Calculated properties

1. RhCl(PF3)2 + Si2H6 → Rh(SiH3)(PF3)2 + SiH3Cl silylation transition state in the gas phase, 2-step reaction in the singlet state, step 2: ωB97X-D3(BJ) imag. freq. (abs. value) 140 1/cm, r(Rh–Si) for the extra bond linking the two reactants 2.62 Å, Mayer bond order (MBO) of the additional Rh–Si bond linking the reactants 0.43, r(P–Si) for the extra bond linking the two reactants 2.97 Å, Mayer bond order (MBO) of the additional P–Si bond linking the reactants 0.18, overall charge on the first reactant's atoms by Hirshfeld (stockholder) partitioning 0.05 e
2. transition state of the gas-phase reaction Ru(C2H5)Cp(CO)2 + Si(NH2)4 → Ru(NH2)Cp(CO)2 + Si(NH2)3(CH2CH3), singlet path; second reactant: a molecular model of an amino group; surface modeled: silicon nitride: ωB97X-D3(BJ) (remark: another of the model's groups binds in the highest saddle, which may lie too low) imag. freq. (abs. value) 193 1/cm, r(Ru–Si) for the extra bond linking the two reactants 2.67 Å, Mayer bond order (MBO) of the additional Ru–Si bond linking the reactants 0.13, r(Ru–N) for the extra bond linking the two reactants 2.19 Å, Mayer bond order (MBO) of the additional Ru–N bond linking the reactants 0.46, overall charge on the first reactant's atoms by Hirshfeld (stockholder) partitioning -0.01 e
3. transition state of the gas-phase reaction WF6 + cyclo[NHSiH2NHSiH2] → W(cyclo[NSiH2NHSiH2])F5 + HF, singlet path; second reactant: a molecular model of a silazane ring of two Si; surface modeled: silicon nitride: ωB97X-D3(BJ) imag. freq. (abs. value) 225 1/cm, overall charge on the first reactant's atoms by Hirshfeld (stockholder) partitioning -0.09 e
4. transition state of the gas-phase protolysis Pt(CH3)2(cod) + N2H4 → Pt(NH2NH)(CH3)(cod) + CH4, singlet path; cod: 1,5-cyclooctadiene: ωB97X-D3(BJ) imag. freq. (abs. value) 1569 1/cm, overall charge on the first reactant's atoms by Hirshfeld (stockholder) partitioning 0.07 e